- quadruple perovskite TmCu3Fe4O12 [Im-3, #204]: DFT (r2SCAN) (remark: 4f moments left out) net magnetization 0.70 μB/atom